Compound, Symmetry, System, Theory, Remark, Result, expt.
SeSn, I4/mmm, -, LDA, -, reflectivity at 589 nm 60.42 %; k (589 nm) 3.857; RI at 193 nm 1.346; k (193 nm) 1.579, "SeSn (orthorhombic distorted rock salt, Pnma): refractive index 3.9 (300 K)"
Au₂Mg₃Pt, P4/mmm, -, PBEsol, -, a 3.174 Å; length of lattice vector c 9.881 Å; density ρ 11.04 g cm⁻³; mean distance to the closest neighbouring atom 2.768 Å, -
GeMg₂Rh₄Zr, P4/mmm, -, SOGGA, -, density of states within about 0.2 eV of the Fermi energy 0.268 states/eV per atom, -
AlF₆Tl, R3̄, -, HSE06, -, theoretical direct band gap 5.623 eV; hole eff. mass (directional harmonic avg.) 3.292 m0; Voigt–Reuss–Hill shear modulus 28.23 GPa; polycrystalline Young's modulus (Hill) 61.61 GPa; elastic tensor component C11 55.41 GPa; elastic tensor component C12 -14.24 GPa, -
AlGa₃NP₃, Amm2, -, SevenNet-0 (machine-learned potential), -, min. optical phonon freq. at Γ (imag. as negative) 76.44 cm^-1, -
AlGaInN₃, P3m1, -, PET-MAD-S 1.6 (machine-learned potential), -, min. optical phonon freq. at Γ (imag. as negative) 97.17 cm^-1, -
Zr6CrSb2, P-62m, "-1.5% uniaxial strain along [1-100], other dimensions held", HSE06, -, density of states within about 0.2 eV of the Fermi energy 0.472 states/eV per atom; energy relative to the unstrained structure 2.924 meV/atom; uniaxial stress (tension positive) -2.963 GPa, -
ZrTi2Ta6, C2/m, -, r2SCAN, -, density of states within about 0.2 eV of the Fermi energy 1.552 states/eV per atom; Voigt–Reuss–Hill shear modulus 41.15 GPa; polycrystalline Young's modulus (Hill) 113.8 GPa; Poisson's ratio (Hill) 0.383; longitudinal wave speed cL in a polycrystal 4.113 km s⁻¹; transverse wave speed cT in a polycrystalline solid 1.792 km s⁻¹, -
KAgHgS2, C2/m, -, PBEsol, without LO-TO splitting, maximum zone-center phonon frequency (no LO-TO splitting) 282 cm^-1, -
S₄VY, I4₁/a, -, revTPSS, -, electron effective mass 1.36 m0, -
D019 InTi₃, -, +1% uniaxial strain along [1-100], r2SCAN, -, mean atomic volume 18.1 Å3/atom, -
Ge₃Ta₅Ti, R3, +1.6% biaxial strain in the (0001) plane, LDA, -, theoretical VBM–CBM gap 0.00 eV, -
F₆HgV, R3̄, -, r2SCAN, -, density ρ 5.530 g cm⁻³; mean distance to the closest neighbouring atom 1.906 Å; a 5.119 Å; length of lattice vector c 14.51 Å; mean distance d_avg of the 6 nearest atoms from the V site 1.848 Å, -
Ge₂Te₃, Pnma, -, r2SCAN+rVV10, -, density of states within about 0.4 eV of the Fermi energy 0.130 states/eV per atom, -
SrSnN2O8, C2/m, -, r2SCAN, doubtful, hole eff. mass (directional harmonic avg.) 2.140 m0, -
Bi₂O₄Sr, C2/m, -, BLYP+D3, -, electron effective mass 1.44 m0, -
GaO₂Ta, R3̄m, -, MACE-MPA-0 (machine-learned potential), -, elastic tensor component C44 34.14 GPa; Poisson's ratio (Hill) 0.276; longitudinal wave speed cL in a polycrystal 3.949 km s⁻¹; transverse wave speed cT in a polycrystalline solid 2.199 km s⁻¹; Debye characteristic temperature from elastic data 302.2 K, -
Ca4VBi5O13, Pm, -, PBE+U, -, formation enthalpy -2.31 eV/atom, -
Ga2SSe2, R3m, -, r2SCAN+D3(BJ), -, density of states within about 0.2 eV of the Fermi energy 0.158 states/eV per atom, -
ScGaInBN4, Pm, -, PBEsol, -, electron effective mass 0.23 m0, -
VNi7, P-6m2, -, PBEsol, -, formation enthalpy -0.10 eV/atom, -
Mo₂SSeTe₂, P3m1, -, HSE06, -, theoretical direct band gap 0.466 eV, -
Co₂Fe₃Mn₆Ni, Cm, -, HSE06, -, theoretical VBM–CBM gap 0.00 eV, -
Mg₂Pb₂S₂SeTe, Pm, -, mTASK, -, theoretical VBM–CBM gap 2.65 eV, -